First-principles data

| Formula | Symmetry | Functional | Result |
|---|---|---|---|
| UN (uranium mononitride) | #166 | r2SCAN | U spin moment magnitude (with SOC) 1.39 Bohr magnetons |
| Ca3Pt7Zn2 | R-3m | r2SCAN | zz component of the Zn electric-field-gradient tensor in its principal axis system -8.16 ×10²¹ V/m²; asymmetry parameter of the electric field gradient at Zn 0.00; Zn quadrupolar coupling magnitude 24.1 MHz; frequency of the uppermost Zn NQR line 7.22 MHz |